Simulation summary

With DFT-PBEsol, we obtain for the (111) α′-Ag3In surface (Pm-3m, no. 221) (9.6 Å thin film) a surface energy of 0.83 J/m2. Calculations on Ge substituting for B in B2Te5 (I4/m) (1 in 8) with DFT-PBEsol (remark: doubtful) yield a net spin moment of the cell of 0.432 μB and a largest spin moment on one atom of 0.055 μB. Calculations on O incorporated on the N sublattice (O_{N}) in wurtzite aluminum nitride (P6_3mc, no. 186) (doped with 25% oxygen) with DFT (LDA) (remark: doubtful) yield a net spin moment of the cell of 0.000 μB and a largest spin moment on one atom of 0.000 μB. With DFT-PBE, we obtain for F incorporated on the O sublattice (F_{O}) (site 1 of 5) in W3MoO12 (Amm2, no. 38) (1/24 substitution) a substitution energy of -1.04 eV. With DFT-PBE, we obtain for rock salt titanium carbide an energy of formation of -0.90 eV/atom. Measurements on TiC (Fm-3m) find a formation enthalpy of -183.8 kJ/mol (face-centred cubic, 298 K). With SCC-DFTB (tight binding), we obtain for the (100) surface of Ag (C2/m) (7.3 Å film) a density of states within about 0.2 eV of the Fermi level of 0.396 states/eV per atom. Calculations on a (111) film of Mo (about 13 Å thick, with Nb for the outermost Mo) with WC yield a density of states within about 0.2 eV of the Fermi level of 0.943 states/eV per atom. With DFT-r2SCAN, we obtain for Sn incorporated on the In sublattice (Sn_{In}) in ZnCdIn4O8 (I-4m2, no. 119) (1/8 substitution) a lattice constant a of 6.447 Å, a lattice constant c of 9.124 Å, a mean distance from the doped site to its 6 nearest neighbours of 2.113 Å and a change in volume per atom of 0.936 %.